## amorphous oxide with a metal composition of In:Ga:Zn = 1:1:2, O atom (bonded to 1 In, 1 Ga and 1 Zn; 3.09 Å from the defect) at an O vacancy with one H 3.4 Å away (charge -1; as H on metal; the missing O was bonded to 1 Ga and 3 Zn; the metals nearest to the vacant site are Zn at 1.5 Å, Ga at 1.6 Å, Zn at 2.8 Å, Zn at 3.3 Å and Zn at 3.4 Å)
LAK on r²SCAN geometries results
remark: such values missed their lab check; a learned potential made the glass; metals trap two of the electrons, and in HSE06 such forms are almost never as stable as charge +1
¹⁷O quadrupole coupling C_Q (eQV_zz/h): 3.63 MHz

## a-Ga-Zn-O (cation ratio Ga:Zn = 1:5), O atom (neighbours Ga at 1.79 Å (which has 4 O), Zn at 1.91 Å (4 O), Zn at 1.93 Å (4 O); 2.53 Å from the defect) at interstitial H (charge -1; as H on metal; nearest metals Zn at 1.6 Å, Zn at 1.7 Å, Zn at 2.5 Å, Zn at 3.0 Å and Ga at 3.0 Å)
HSE06 on r²SCAN geometries results
remark: such values missed their lab check; a learned potential made the glass; usually not the lowest form at this charge; includes a lasting rearrangement of the glass
¹⁷O quadrupole coupling C_Q (eQV_zz/h): 4.85 MHz
η_Q: 0.28

## a-In-Zn-O (cation ratio In:Zn = 1:2), O atom (bonded to 2 In and 2 Zn at 1.99 to 2.16 Å) (the higher in coupling of 2 such), quenched structure 3, no defects
DFT-r2SCAN results
remark: such values missed their lab check; a learned potential made the glass
¹⁷O quadrupole coupling C_Q (eQV_zz/h): 2.42 MHz
η_Q: 0.47

## a-Ga-Zn-O (cation ratio Ga:Zn = 1:1), O atom (bonded to 3 Ga; 3.25 Å from the defect) at an O vacancy holding one H (charge -1; as H on metal; the missing O was bonded to 2 Ga and 1 Zn; nearest metals Ga at 1.9 Å, Zn at 2.1 Å, Ga at 2.6 Å, Zn at 3.0 Å and Zn at 3.1 Å)
HSE06 on r²SCAN geometries results
remark: such values missed their lab check; a learned potential made the glass; metals trap two of the electrons
¹⁷O quadrupole coupling C_Q (eQV_zz/h): 5.19 MHz